First-principles data

| Formula | Symmetry | Case | Theory | Remark | Result |
|---|---|---|---|---|---|
| monoclinic Cd3 Mg1 Te4 | Cm | (010) face, film thickness 4.6 Å | HSE06 hybrid DFT | - | ionization potential 6.19 eV |
| NbOBr2 | P-1 | sheet, 2 layers | r2SCAN+D3(BJ) | - | ionization potential 5.94 eV |
| orthorhombic Al3 Pt1 Ti2 | Cmmm | (010) face, film thickness 12.0 Å | r2SCAN meta-GGA | - | surface energy 1.97 J/m² |
| rhombohedral Ca1 S8 Sr1 Y4 | R3m | neutral Oᵢ defect, 28-atom cell, chemical potentials of the pure elements | MACE-MPA-0 (machine-learned potential) | - | formation energy -1.74 eV |
| monoclinic Cd2 P4 Sr3 | C2/m | - | r2SCAN meta-GGA | - | lattice constant a 16.07 Å; lattice constant b 4.366 Å; lattice constant c 6.902 Å |
| rhombohedral Ga1 N1 Zr2 | R3m | - | AM05 | - | density of states within about 0.4 eV of the Fermi level 0.388 states/eV per atom |
| rhombohedral As2 Ba1 O11 Ta2 | R-3m | Ge_As defect, 12.5% Ge doping | DFT (PBEsol) | - | net spin moment of the cell 1 μB |
| tetragonal Cu2 Gd1 Ge2 | I4/mmm | (100) face, film thickness 4.0 Å | HSE03 | - | spin polarisation near the Fermi level -6.44 %; largest spin moment on one atom 7.128 μB |
| cubic Li2 Si1 Zn1 | F-43m | (110) face, film thickness 4.2 Å | DFT-LDA | - | work function 3.30 eV |
| cubic Br6 Fr2 In1 Sc1 | Fm-3m | Zn_In defect, substituted fraction x = 1/4 | TM | doubtful: the moment doesn't fit the electron count, so bands are partly filled on this k-mesh | net spin moment of the cell 0.756 μB; largest spin moment on one atom 0.276 μB |
| YCu2As2 | P-3m1 | (11-20) surface, 6.0 Å film | r2SCAN meta-GGA | - | surface energy 1.04 J/m² |
| hexagonal B1 Ce1 Ni4 | P6/mmm | neutral V_B defect, 36-atom cell, chemical potentials of the pure elements | DFT (PBEsol) | - | formation energy 1.15 eV |